Calculated properties

crystal; space group; system; theory; remark; result
Mn3SeO8; P2; -; DFT-PBEsol; "not the ground state; doubtful: the average over energy may be far from the value at the Fermi level itself, and can even change the other way"; "DOS within ~0.4 eV of EF 0.340 states/eV per atom; DOS spin polarization near EF -33.09 %"
LaY3Zn3Ga; R-3m; R-3m order with 50% unlike pairs; DFT (r2SCAN); -; "DOS within ~0.4 eV of EF 0.755 states/eV per atom; E_rel (reference: R3m ordering, 50% unlike pairs) -7.506 meV per atom"
TaZr2Ru4Ge2Si2; Immm; -; DFT-PBEsol; -; "DOS within ~0.4 eV of EF 0.565 states/eV per atom; isotropic shear modulus μ (Hill approximation) 89.03 GPa; Hill-averaged Young's modulus 233.7 GPa; VRH Poisson's ratio 0.312; speed of sound (longitudinal, polycrystalline) 5.868 km s⁻¹; transverse sound velocity vt of the polycrystalline aggregate 3.064 km s⁻¹"
Nb3AlN2; P63/mmc; -; DFT (LDA); -; DOS within ~0.4 eV of EF 0.582 states/eV per atom
ZnHgAs2P2; C2; C2 ordering, 50% unlike pairs; DFT-PBEsol; -; "DOS within ~0.4 eV of EF 0.091 states/eV per atom; E_rel (reference: C2 ordering, 67% unlike pairs) 4.399 meV per atom"
Hf3TiTa4Si4; Amm2; [010] axis strained uniaxially by -2%; DFT (r2SCAN); -; "DOS within ~0.4 eV of EF 0.450 states/eV per atom; strain energy 8.049 meV per atom; applied uniaxial stress (σ > 0 for tension) -7.538 GPa"
Ta2Si6C7Ge; R3m; -; GFN1-xTB (tight binding); -; DOS within ~0.4 eV of EF 0.303 states/eV per atom
HfTiZr2O2; P1; at 6 GPa; mBEEF; -; DOS within ~0.4 eV of EF 0.311 states/eV per atom
Co12Cu3Pd; P-6m2; -; DFT (LDA); -; "DOS within ~0.4 eV of EF 1.083 states/eV per atom; DOS spin polarization near EF -36.36 %; largest atomic spin magnetic moment 1.520 μ_B"
Zn2In3MnS8; R-3m; -; DFT-PBEsol; -; "DOS within ~0.4 eV of EF 0.190 states/eV per atom; DOS spin polarization near EF 45.13 %; largest atomic spin magnetic moment 3.557 μ_B"
Ti6MoCu; Cmmm; -; r²SCAN+SOC; -; "DOS within ~0.4 eV of EF 1.256 states/eV per atom; relative energy E_rel (reference: I4/mmm ordering) 1.487 meV per atom"
Nb4SnC3; P63/mmc; -; TM; -; DOS within ~0.4 eV of EF 0.420 states/eV per atom
Ta4CrFe3; I4/mmm; I4/mmm order with 42% unlike pairs; DFT (r2SCAN); -; "DOS within ~0.4 eV of EF 0.692 states/eV per atom; DOS spin polarization near EF 43.85 %; largest atomic spin magnetic moment 1.523 μ_B"
Sn3CuPd2; R-3c; -; DFT (r2SCAN); -; DOS within ~0.4 eV of EF 0.423 states/eV per atom
Ru2SiGe; Fm-3m; -; DFT-PBEsol; -; "DOS within ~0.4 eV of EF 0.215 states/eV per atom; relative energy E_rel (reference: P-3m1 ordering) 10.89 meV per atom"
Nb3W4Mo; I4/mmm; under an applied pressure of 2.5 GPa; DFT (r2SCAN); -; DOS within ~0.4 eV of EF 0.506 states/eV per atom